We ran r2SCAN on a Ga atom (bonded to 4 O; 3.43 Å from the defect) at an O vacancy (charge +2; the missing O was bonded to 3 In and 1 Ga; nearest metals Ga at 2.1 Å, In at 2.3 Å, In at 2.4 Å, In at 2.5 Å and Zn at 3.1 Å) in amorphous InGaZnO4 (remark: not checked against measurements; a learned potential made the glass; includes a lasting rearrangement of the glass; without the cell's charged background, about 0.2 eV higher per unit of positive charge; with the core hole its sign may differ) and found that its Ga 1s binding energy shift in the initial-state approximation, relative to the Ga mean in the pristine film is 0.12 eV and its Ga 1s binding energy shift without final-state effects, relative to the same atom in the absence of the defect is 0.33 eV.

We ran r2SCAN+rVV10//rev-vdW-DF2 on CO adlayer on Al-terminated Al3Ta(110) (simulation cell of 1.4 nm² in the surface plane) (remark: not checked against measurements; at best metastable in rev-vdW-DF2) and found that its average adsorption energy per adsorbate at a coverage of 13.6 nm⁻² (negative if bound) is -0.66 eV.

When dissociative electron attachment to gas-phase RuF(CO)2 yielding F⁻ and Ru(CO)2 is calculated with B2GP-PLYP-D3(BJ)//ωB97X-D3(BJ) (remark: not checked against measurements), the thermodynamic threshold (T = 0 K) is 1.22 eV.

We ran transition-state theory on HSE06-D3(BJ)//r2SCAN+rVV10 on the reaction OctSH → C8H17S* + H* (by S-H scission, opening one of the surface's Si-N bonds; OctSH = 1-octanethiol) on amorphous Si3N4 with 4.3 NH2 and 4.3 NH per 100 Å² of surface (2.33 nm² supercell, gas pressure 10 Pa) (remark: r2SCAN+rVV10 missed its lab check on sticking probabilities; its edge-sharing tetrahedra may be unusually reactive; one patch of a glass that a learned potential made; the product can fall back, so it assumes a further step that takes 1 s; the slab has a lower form; with estimated vibrations) and found that its log10(net TOF / s⁻¹) at 150 °C, without competing reactions is -8.0, its log10(net TOF / s⁻¹) at 250 °C, without competing reactions is -9.6, its log10(net TOF / s⁻¹) at 350 °C, without competing reactions is -10.7 and its log10(net TOF / s⁻¹) at 450 °C, without competing reactions is -11.5.

When Au on Al's site in alpha-Al2O3 in R-3c (charge -2, Au relaxed off the site, no free-carrier scattering, 1e20 defects/cm³) is calculated with r2SCAN + T-matrix and Boltzmann transport (remark: this method missed its lab check on dopants that give free carriers; the defect's scattering is probably a little low), the mean phonon relaxation rate due to defect scattering at 2 THz is 48 ns⁻¹, the mean phonon relaxation rate due to defect scattering at 3 THz is 110 ns⁻¹, the mean phonon relaxation rate due to defect scattering at 4 THz is 49 ns⁻¹, the mean phonon relaxation rate due to defect scattering at 6 THz is 130 ns⁻¹, the mean phonon relaxation rate due to defect scattering at 8 THz is 200 ns⁻¹ and the mean phonon relaxation rate due to defect scattering at 12 THz is 230 ns⁻¹.

When the homogeneous gas reaction in which Al(C2H5)3 and Si2H6 swap ligands to yield AlH(C2H5)2 and CH3CH2SiH2SiH3 is calculated with transition-state theory with Eckart tunneling on ωB97M-V//ωB97X-D3(BJ) (remark: not checked against measurements), the log10 of the high-pressure-limit rate constant (cm³ molecule⁻¹ s⁻¹) at 100 °C is -27.4, the log10 of the high-pressure-limit rate constant (cm³ molecule⁻¹ s⁻¹) at 200 °C is -24.9, the log10 of the high-pressure-limit rate constant (cm³ molecule⁻¹ s⁻¹) at 300 °C is -23.2 and the log10 of the high-pressure-limit rate constant (cm³ molecule⁻¹ s⁻¹) at 400 °C is -21.9.

When the reaction Sc-O + H2O → Sc-OH + H-O of one molecule with one Sc-O bond in amorphous phase of Sc2O3 (at one 2.11 Å bond picked for a low transition state and for a low product, with the attacked Sc bonded to 6 O, and the leaving O to 4 Sc at angles of 101°, 104° and 113° to the bond, at the transition state) is calculated with r2SCAN+rVV10 (remark: a learned potential made the glass; the attacked bond doesn't fully break), the net atomic charge on the attacked Sc (Bader) is 2.08 e, the Bader effective charge of the departing O atom is -1.38 e, the partial charge (Bader) on the molecule's O is -1.34 e and the transferred-H Bader charge is 0.60 e.

When an M-phase (P21/c) HfO2 (001) film with 6 layers of metal ions and vacuum on both sides (26 Å² surface cell, 1 HF added to each of the top and bottom faces) is calculated with r2SCAN+rVV10 (remark: not checked against measurements), the CN_eff (cation layer 1 from the surface, two-face average) is 6.2, the CN_eff (cation layer 2 from the surface, two-face average) is 6.7 and the CN_eff (cation layer 3 from the surface, two-face average) is 6.7.

We ran HSE06 ΔSCF on r2SCAN+rVV10 geometries on a Cl atom (in Cl3Hf; bonded to Hf) of the adsorbed product of the step HfCl4 → HfCl3* + Cl* on pristine (0001) facet of hexagonal-phase La2O3 (surface coverage 0.83 nm⁻²) (remark: its lab check passed, but had no case like this; the product may have lower forms; a little less sure, as it converged slowly) and found that its Cl 2p3/2 binding energy (referenced to the vacuum level of the adsorbate-free surface, calibrated to one measured line) is 202.79 eV.

We ran HSE06 on tin at the tellurium position (Sn_{Te}) in hexagonal molybdenum(IV) telluride and found that its 0–0 transition energy for hole capture starting from charge state -1 is 0.69 eV, its lattice relaxation energy for hole capture by the -1 charge state is 0.32 eV, its average phonon energy for hole capture in charge state -1 is 11 meV, its lower bound on the Huang–Rhys factor S for hole capture in charge state -1 is 30.7, its crossing-point barrier for nonradiative multiphonon hole capture by the center in charge state -1 is 0.11 eV and its photoluminescence peak energy for radiative recombination of a valence-band hole with the defect in charge state -1 is 0.37 eV.

We ran harmonic transition-state theory on optB88-vdW//rev-vdW-DF2 on cyclo[CH(SiI3)CHCHCHCH](ads) → Cp(ads) + SiI3(ads) on the Si-terminated (111) surface of C54-TiSi2 (remark: the same calculation in rev-vdW-DF2 missed its lab check on barriers; the surface itself rearranges; a lower path, on which other bonds change too, may exist) and found that its log10 of the reverse reaction rate per site in s⁻¹ at unit coverages and 300 °C is -2.1.

When an isolated neutral N–Bi atom pair (collision: head-on, energy: CM frame, electronic state: lowest found) is calculated with scalar-relativistic LDA (remark: not checked against measurements), the minimum interatomic separation R_min in a collision at 1000 eV is 0.4907 Å and the minimum interatomic separation R_min in a collision at 3000 eV is 0.327 Å.

When As on B's site in zinc-blende BP in F-43m is calculated with HSE06, the 0–0 transition energy for hole capture starting from charge state +1 is 1.00 eV, the lattice relaxation energy for hole capture by the +1 charge state is 0.11 eV, the average phonon energy for hole capture in charge state +1 is 61 meV, the lower bound on the Huang–Rhys factor S for hole capture in charge state +1 is 1.8, the crossing-point barrier for nonradiative multiphonon hole capture by the center in charge state +1 is 1.85 eV and the photoluminescence peak energy for radiative recombination of a valence-band hole with the defect in charge state +1 is 0.90 eV.

When Mo(C6H6)(CO)3* dissociation into Mo(C6H6)(CO)2* and CO* on O-precovered Mo(110) (11.4 O/nm²) (simulation cell of 1.75 nm² in the surface plane) is calculated with r2SCAN+rVV10//rev-vdW-DF2 (remark: the same calculation in rev-vdW-DF2 missed its lab check on clean surfaces' barriers; the layer rearranges into a higher form than its reference, and a lower one may exist; the layer has a lower arrangement that the search missed), the activation barrier relative to the adsorbed reactant is 0.33 eV and the activation barrier for the back reaction starting from separately adsorbed products is 1.51 eV.

We ran r2SCAN+rVV10 on Pca2₁ ZrO2 with 3.12% Ca on cation sites, compensated by vacancies on 1.56% of O sites ((001)-oriented film at 0% biaxial strain, single Zr31CaO63 special quasirandom structure) and found that its calculated density is 5.904 g cm⁻³ and its effective phonon frequency of the polar modes is 302 1/cm.

When SO2 adsorbed on α-quartz SiO2(0001) with 9.7 × 10¹⁴ geminal silanols per cm² (molecular adsorption, coverage 0.70 nm⁻²) is calculated with rev-vdW-DF2//r2SCAN+rVV10 (remark: the same calculation in r2SCAN+rVV10 missed its lab check), the energy of adsorption, negative when adsorption is favorable is -0.30 eV.

We ran PBEsol on r2SCAN+rVV10 geometries on rutile TiO2 ((001) film at -1% biaxial strain, space group P42/mnm, the ideal rutile cell's axes a ≤ b) (remark: not checked against measurements) and found that its mean Born effective charge Z*aa of Ti is 6.40 e, its average Ti Born charge Z* parallel to b is 6.40 e, its average Born effective charge of Ti along the c axis is 7.59 e, its mean Born effective charge Z*aa of O is -3.20 e, its average O Born charge Z* parallel to b is -3.20 e and its average Born effective charge of O along the c axis is -3.79 e.

When a C atom (bonded to 2 O and C) of intact adsorbed acetic acid on uncovered (111) face of copper (surface coverage 1.14 nm⁻²) is calculated with r2SCAN ΔSCF on r2SCAN+rVV10 geometries (remark: not checked against measurements), the work-function-corrected C 1s BE shift (adsorbate-free surface Φ added) relative to C bonded to 2 O and C in gas-phase AcOH is -2.54 eV, the initial-state contribution to the C 1s core-level shift relative to C bonded to 2 O and C in gas-phase AcOH (work function of the adsorbate-free surface added) is 1.51 eV and the final-state relaxation component of the C 1s chemical shift referenced to C bonded to 2 O and C in the free AcOH molecule after adding the work function of the surface without the adsorbate is -4.05 eV.

We ran rev-vdW-DF2//r2SCAN+rVV10 on dichlorobis(cyclopentadienyl)hafnium adsorbed on non-crystalline Ta2O5 with 4.7 surface OH groups per square nanometer (lateral cell area: 1.27 nm²) (remark: not checked against measurements; one patch of a glass that a learned potential made; the slab has a lower form) and found that its non-dissociative adsorption energy (negative if bound) is -1.27 eV.

We ran rev-vdW-DF2 on HBr adsorbed on bare Al(111) (coverage 0.91 per nm², reacted: split into Br (on Al) and H (on Al), 1 Br-H bond opened) (remark: the same calculation in r2SCAN+rVV10 missed its lab check; other products may be lower) and found that its E_ads for reactive adsorption from the gas phase (negative if exothermic) is -1.27 eV.

When a gain peak (mostly the C-H stretch of CH3 bonded to N) in the infrared difference spectrum (after less before, reacting groups only, field normal to the surface, 20 cm-1 line width) of the step N-H* + Hf(NEtMe)4 → N-Hf(NEtMe)3* + HNEtMe on AlN(10-10) with 1 ML NH2 atop surface Al and 1 ML H atop surface N (one per site) (lateral cell size 0.9 nm²) is calculated with r2SCAN+rVV10 (remark: not checked against measurements; noisy force constants; the product may have lower forms), the infrared intensity per cell of a single line as high as the gain peak is 50 km/mol.

We ran PBEsol on HSE06 geometries on a Si dangling bond (backed by three Si) (charge 0; spin moment 1 μB; 0.7 Å into the Si from the Si/SiO2 interface at the channel's lower face; nearest its centre are Si at 0.0 Å, Si at 2.3 Å and Si at 2.3 Å) in a stack of Al2O3/SiO2/Si(001) (remark: atoms' shifts narrowly missed their lab check; one small model of the interface) and found that its change in Si 2p binding energy on introducing the defect (initial-state model, 2-atom average at 4.1 Å from the defect centre) is 0.01 eV and its initial-state shift in the 1s binding energy of one oxygen atom caused by the defect centered 4.1 Å away is -0.01 eV.

When an O atom (bonded to 1 In, 2 Ga and 1 Zn; 3.34 Å from the defect) at interstitial H (charge -1; as a hydroxyl; nearest metals Ga at 2.4 Å, In at 2.4 Å, Zn at 2.5 Å, Zn at 2.7 Å and In at 3.1 Å) in amorphous In-Ga-Zn oxide (In:Ga:Zn = 2:2:1) is calculated with HSE06 on r2SCAN geometries (remark: such values missed their lab check; a learned potential made the glass; metals trap two of the electrons, and in HSE06 such forms are almost never as stable as charge +1; includes a lasting rearrangement of the glass), the ¹⁷O NMR quadrupolar coupling parameter C_Q is -2.79 MHz.

When the gas-phase reaction WF6 + SiF(OH)(OSiH3)2 → W(OSiF(OSiH3)2)F5 + HF (second reactant: a molecular model of a silanol beside a fluoride; surface modeled: silica) is calculated with ωB97M-V//ωB97X-D3(BJ) (remark: not checked against measurements), the enthalpy of activation at 298 K (singlet pathway, from separated reactants) is 53.1 kJ mol⁻¹.